First-principles data

SrLuZn2Ga2 [P-3m1] by PBEsol => (ρλ)_ab 14.78 10⁻¹⁶ Ω m², ρλ along the c-axis 24.27 10⁻¹⁶ Ω m², VRH Poisson's ratio 0.207, longitudinal sound speed in the polycrystalline material 4.095 km s⁻¹, polycrystalline shear wave velocity 2.489 km s⁻¹, θ_D from the mean sound velocity 296.4 K
PtCu2Sn2 [P-6m2] by PBEsol => (ρλ)_ab 14.98 10⁻¹⁶ Ω m², ρλ along the c-axis 17.58 10⁻¹⁶ Ω m², VRH Poisson's ratio 0.385, longitudinal sound speed in the polycrystalline material 3.925 km s⁻¹, polycrystalline shear wave velocity 1.697 km s⁻¹, θ_D from the mean sound velocity 217.7 K
RuCu [P4mm] by PBEsol => (ρλ)_ab 5.172 10⁻¹⁶ Ω m², ρλ along the c-axis 19.24 10⁻¹⁶ Ω m², VRH Poisson's ratio 0.319, longitudinal sound speed in the polycrystalline material 5.712 km s⁻¹, polycrystalline shear wave velocity 2.946 km s⁻¹, θ_D from the mean sound velocity 422.9 K
Ta3MoN2 [P3m1] by PBEsol => (ρλ)_ab 9.399 10⁻¹⁶ Ω m², ρλ along the c-axis 9.967 10⁻¹⁶ Ω m², VRH Poisson's ratio 0.321, longitudinal sound speed in the polycrystalline material 5.561 km s⁻¹, polycrystalline shear wave velocity 2.857 km s⁻¹, θ_D from the mean sound velocity 405.8 K
Zr3Si [I4/mmm] by r2SCAN => (ρλ)_ab 11.53 10⁻¹⁶ Ω m², ρλ along the c-axis 16.54 10⁻¹⁶ Ω m²
TaRu2Ag [I-4m2] by r2SCAN => (ρλ)_ab 9.417 10⁻¹⁶ Ω m², ρλ along the c-axis 13.05 10⁻¹⁶ Ω m²
alpha-tantalum metal, +2.4% strain applied along the [111] axis by MS-PBEl => (ρλ)_ab 4.176 10⁻¹⁶ Ω m², ρλ along the c-axis 4.067 10⁻¹⁶ Ω m², E_strain 5.265 meV/atom, longitudinal stress in uniaxial tension (+) or compression (−) 4.228 GPa
BaZn2Si [R-3m], on the lattice of BaCu2Si by r2SCAN => (ρλ)_ab 12.45 10⁻¹⁶ Ω m², ρλ along the c-axis 15.35 10⁻¹⁶ Ω m²
NbCu [P4/mmm] by AM05 => (ρλ)_ab 4.570 10⁻¹⁶ Ω m², ρλ along the c-axis 11.05 10⁻¹⁶ Ω m²
Ru5Pt [P-62m] by PBEsol => (ρλ)_ab 13.27 10⁻¹⁶ Ω m², ρλ along the c-axis 5.594 10⁻¹⁶ Ω m², VRH Poisson's ratio 0.272, longitudinal sound speed in the polycrystalline material 6.389 km s⁻¹, polycrystalline shear wave velocity 3.574 km s⁻¹, θ_D from the mean sound velocity 496.6 K
InZn [I4_1/amd], lattice fixed to that of InSn by PBEsol => (ρλ)_ab 7.765 10⁻¹⁶ Ω m², ρλ along the c-axis 9.525 10⁻¹⁶ Ω m²
WRhCu2 [P4/mmm] by r2SCAN => (ρλ)_ab 5.910 10⁻¹⁶ Ω m², ρλ along the c-axis 12.95 10⁻¹⁶ Ω m²
BaIrRhC2 [I-4m2] by PBEsol => (ρλ)_ab 30.70 10⁻¹⁶ Ω m², VRH Poisson's ratio 0.302, longitudinal sound speed in the polycrystalline material 4.741 km s⁻¹, polycrystalline shear wave velocity 2.526 km s⁻¹, θ_D from the mean sound velocity 335.5 K
Ba2SrNa [P4mm], lattice fixed to that of Ba2SrCa by r2SCAN => (ρλ)_ab 24.30 10⁻¹⁶ Ω m², ρλ along the c-axis 38.58 10⁻¹⁶ Ω m²
Ba2CaAl [P4mm], lattice fixed to that of Sr2CaAl by PBEsol => (ρλ)_ab 15.77 10⁻¹⁶ Ω m², ρλ along the c-axis 37.09 10⁻¹⁶ Ω m²
HfPt2Ag [I4/mmm] by BEEF-vdW => (ρλ)_ab 19.67 10⁻¹⁶ Ω m², ρλ along the c-axis 9.800 10⁻¹⁶ Ω m²
AlZr [P-3m1] by r2SCAN => (ρλ)_ab 9.391 10⁻¹⁶ Ω m², ρλ along the c-axis 43.20 10⁻¹⁶ Ω m²
SrNiSi2 [R-3m] by LDA => (ρλ)_ab 14.91 10⁻¹⁶ Ω m², ρλ along the c-axis 24.69 10⁻¹⁶ Ω m²
MoNiAu2 [P4mm] by r2SCAN => (ρλ)_ab 8.304 10⁻¹⁶ Ω m², ρλ along the c-axis 13.39 10⁻¹⁶ Ω m²
PdNiGa [P4/nmm] by PBEsol => (ρλ)_ab 9.134 10⁻¹⁶ Ω m², ρλ along the c-axis 10.63 10⁻¹⁶ Ω m², VRH Poisson's ratio 0.408
TiAuB [P-3m1] by PBEsol => (ρλ)_ab 20.45 10⁻¹⁶ Ω m², ρλ along the c-axis 25.69 10⁻¹⁶ Ω m², VRH Poisson's ratio 0.287, longitudinal sound speed in the polycrystalline material 5.208 km s⁻¹, polycrystalline shear wave velocity 2.847 km s⁻¹, θ_D from the mean sound velocity 404.8 K
SrPtAs [P-6m2] by r2SCAN => (ρλ)_ab 11.51 10⁻¹⁶ Ω m², ρλ along the c-axis 42.81 10⁻¹⁶ Ω m², structural energy difference relative to the P63/mmc form -4.26 meV/atom
SrPt2GeAl [I-4m2] by PBEsol => (ρλ)_ab 8.943 10⁻¹⁶ Ω m², ρλ along the c-axis 30.11 10⁻¹⁶ Ω m², VRH Poisson's ratio 0.370, longitudinal sound speed in the polycrystalline material 3.867 km s⁻¹, polycrystalline shear wave velocity 1.757 km s⁻¹, θ_D from the mean sound velocity 218.7 K
Au4SiP [R-3m] by PBEsol => (ρλ)_ab 9.774 10⁻¹⁶ Ω m², ρλ along the c-axis 11.28 10⁻¹⁶ Ω m², VRH Poisson's ratio 0.417, longitudinal sound speed in the polycrystalline material 3.511 km s⁻¹, polycrystalline shear wave velocity 1.327 km s⁻¹, θ_D from the mean sound velocity 171.7 K
MgLaPd2Al [I-4m2] by PBEsol => (ρλ)_ab 10.88 10⁻¹⁶ Ω m², ρλ along the c-axis 19.39 10⁻¹⁶ Ω m², VRH Poisson's ratio 0.392, longitudinal sound speed in the polycrystalline material 4.222 km s⁻¹, polycrystalline shear wave velocity 1.777 km s⁻¹, θ_D from the mean sound velocity 220.2 K
CaLaZn [I4mm] by WC => (ρλ)_ab 15.44 10⁻¹⁶ Ω m², ρλ along the c-axis 190.3 10⁻¹⁶ Ω m²
CuInSb [P3m1] by r2SCAN => (ρλ)_ab 10.04 10⁻¹⁶ Ω m², ρλ along the c-axis 9.094 10⁻¹⁶ Ω m²
Zr2PdN [R3m], lattice fixed to that of Ti2PdN by r2SCAN => (ρλ)_ab 11.60 10⁻¹⁶ Ω m², ρλ along the c-axis 59.06 10⁻¹⁶ Ω m²
SrLaRu2Ge2 [P4mm] by PBEsol => (ρλ)_ab 22.36 10⁻¹⁶ Ω m², ρλ along the c-axis 16.02 10⁻¹⁶ Ω m², VRH Poisson's ratio 0.249, longitudinal sound speed in the polycrystalline material 3.888 km s⁻¹, polycrystalline shear wave velocity 2.246 km s⁻¹, θ_D from the mean sound velocity 265.1 K
CaNi2Ga [R-3m] by r2SCAN => (ρλ)_ab 7.083 10⁻¹⁶ Ω m², ρλ along the c-axis 35.04 10⁻¹⁶ Ω m²
SrCuSb [P-6m2] by r2SCAN => (ρλ)_ab 61.17 10⁻¹⁶ Ω m², ρλ along the c-axis 89.89 10⁻¹⁶ Ω m²
VTiSi [P4/nmm] by PBEsol => (ρλ)_ab 9.574 10⁻¹⁶ Ω m², ρλ along the c-axis 18.58 10⁻¹⁶ Ω m², VRH Poisson's ratio 0.347